When a Vac_O[0] center in V5W3O20 (P1) (site 1a at 0.41 0.01 0.99, O-rich) is calculated with r²SCAN+U, the defect formation enthalpy ΔHf is 0.99 eV.
When a neutral Ti vacancy in TiAu2 (I4/mmm) (Ti-rich) is calculated with DFT-r2SCAN, the defect formation enthalpy ΔHf is 2.11 eV.
We ran r²SCAN+U on a V_O[0] center in Mg3NiO4 (Pm-3m) (site 3d at 0.5 0 0, O-rich) and found that its defect formation enthalpy ΔHf is 6.05 eV.
We ran DFT-r2SCAN on a V_Hf[0] center in HfTiO4 (I41/a) (Hf-rich) and found that its defect formation enthalpy ΔHf is 16.21 eV.
When a neutral Si vacancy in SrCrSi4O10 (P4/ncc) (Si-rich) is calculated with r²SCAN+U, the defect formation enthalpy ΔHf is 9.63 eV.
When a V_Fe[0] center in D03 Fe3Ga (site 8c at 0.25 0.25 0.25, Fe-rich) is calculated with DFT-r2SCAN (remark: Another defect let the crystal relax to a form that is 8 meV per atom lower, so the crystal may be unstable, though in a metal so small a gain may come from the sampling of k-points), the defect formation enthalpy ΔHf is 0.30 eV.
When a neutral Hf vacancy in HfGeO4 (I41/a) (Hf-rich) is calculated with DFT-r2SCAN, the defect formation enthalpy ΔHf is 18.01 eV.
When a V_Ba[0] center in Ba2WO5 (Pnma) (site 4c at 0.02 0.25 0.21, Ba-rich) is calculated with DFT-r2SCAN, the defect formation enthalpy ΔHf is 8.56 eV.
When a neutral Ca vacancy in Ca2MgZn5 (Cmcm) (site 4a at 0 0 0, Ca-rich) is calculated with DFT-r2SCAN, the defect formation enthalpy ΔHf is 1.27 eV.
We ran DFT-r2SCAN on a V_Cu[0] center in Mg6Cu16Si7 (Fm-3m) (site 32f at 0.33 0.33 0.33, Cu-rich) and found that its defect formation enthalpy ΔHf is 0.63 eV.
When a V_Al[0] center in D011 NiAl3 (site 4c at 0.49 0.25 0.92, Al-rich) is calculated with DFT-r2SCAN, the defect formation enthalpy ΔHf is 1.61 eV.
When a V_Sb[0] center in chalcostibite-type CuSbSe2 (Sb-rich) is calculated with r²SCAN+rVV10, the defect formation enthalpy ΔHf is 1.24 eV.